BiCuO3 [Pnma, #62] by DFT (r2SCAN) => highest phonon frequency 704 cm-1, highest longitudinal phonon frequency at gamma 704 cm-1, mean phonon frequency 335 cm-1, Debye temperature of the mean phonon frequency 643 K, widest phonon gap 7 cm-1, zero point energy 62.4 meV/atom
alpha-NbO(PO4) by DFT (r2SCAN) => highest phonon frequency 1235 cm-1, highest longitudinal phonon frequency at gamma 1227 cm-1, mean phonon frequency 492 cm-1, Debye temperature of the mean phonon frequency 943 K, widest phonon gap 94 cm-1, zero point energy 91.4 meV/atom
Mg4Sb2O9 [P-3c1] by DFT (r2SCAN) => highest phonon frequency 752 cm-1, highest longitudinal phonon frequency at gamma 752 cm-1, mean phonon frequency 403 cm-1, Debye temperature of the mean phonon frequency 773 K, widest phonon gap 13 cm-1, zero point energy 75.0 meV/atom
alpha-CdSO4 by DFT (r2SCAN) => highest phonon frequency 1231 cm-1, highest longitudinal phonon frequency at gamma 1230 cm-1, mean phonon frequency 469 cm-1, Debye temperature of the mean phonon frequency 901 K, widest phonon gap 314 cm-1, zero point energy 87.3 meV/atom
ZnP3 [Pmmn] by DFT (r2SCAN) => highest phonon frequency 468 cm-1
Ba3NbF10 [Cmcm, #63] by DFT (r2SCAN) => highest phonon frequency 553 cm-1, highest longitudinal phonon frequency at gamma 553 cm-1, mean phonon frequency 236 cm-1, Debye temperature of the mean phonon frequency 453 K, widest phonon gap 0 cm-1, zero point energy 43.9 meV/atom
Mg4CdS5 [I-4m2] by DFT (r2SCAN) => highest phonon frequency 422 cm-1, highest longitudinal phonon frequency at gamma 422 cm-1, mean phonon frequency 233 cm-1, Debye temperature of the mean phonon frequency 448 K, widest phonon gap 23 cm-1, zero point energy 43.4 meV/atom
Ir2S3 [R-3c] by DFT (r2SCAN) => highest phonon frequency 461 cm-1, mean phonon frequency 278 cm-1, Debye temperature of the mean phonon frequency 533 K, widest phonon gap 116 cm-1, zero point energy 51.7 meV/atom, isochoric specific heat at 298 K 0.220 J/(g K)